* alpha-manganese(II) selenide, (100) surface plane: DFT-r2SCAN specific surface energy 0.36 J/m2